DFT results

At the r2SCAN+rVV10 and r2SCAN level, PbTl3Cl5 in No. 76 shows an electron Fröhlich coupling constant of 4.71, a polaron binding energy E_pol (electron) of 99 meV, a Fröhlich α (holes) of 6.88 and an average LO phonon energy of 20 meV.
According to r2SCAN meta-GGA, ZnAgPS4 in No. 33 has an electron Fröhlich coupling constant of 1.26, a polaron binding energy E_pol (electron) of 40 meV, an electron polaron effective mass of 1.3 m_e, a Fröhlich α (holes) of 1.25, a hole polaron binding energy of 40 meV and a hole polaron effective mass of 1.3 m_e.